{"formula": "vacuum-separated Hf0.5Zr0.5O2 (100) slab containing 6 cation planes and constructed from the non-centrosymmetric orthorhombic structure (space group Pca2_1)", "case": "bare slab in a 1×2 supercell, with c as the polar axis and Hf planes alternating with Zr planes", "xc": "HSE06 on r²SCAN+rVV10 geometries", "remark": "not checked against measurements", "surface energy (mean of both faces) [J/m2]": 1.4, "energy with respect to the bulk monoclinic (P21/c) phase [meV per cation]": 450.7, "polymorph energy of the bulk from which the slab was cut, measured from the monoclinic (P21/c) bulk [meV per cation]": 66.5, "vacuum level of the positively polarized surface relative to the negatively polarized surface [eV]": -0.19}
{"formula": "a free-standing (010) film of 6 cation layers cut from polar orthorhombic (Pca21) ZrO2", "case": "polar axis c, in-plane lattice relaxed, with areas as cut, bare", "xc": "HSE06 on r²SCAN+rVV10 geometries", "remark": "not checked against measurements", "surface energy (mean of both faces) [J/m2]": 1.7, "energy with respect to the bulk monoclinic (P21/c) phase [meV per cation]": 543.6, "polymorph energy of the bulk from which the slab was cut, measured from the monoclinic (P21/c) bulk [meV per cation]": 62.7, "magnitude of the vacuum-level offset between the two faces [eV]": 0.00}